DFT results

Crystal	Space group	Case	Method	Largest moment of an atom by r2SCAN+U+V [μB]
VNiCs2I6	Fm-3m, no. 225	element: Ni	r²SCAN+U+V (U and V by linear response)	2.83
KMn2AsSe	I4mm	element: Mn	r²SCAN+U+V (U and V by linear response)	4.38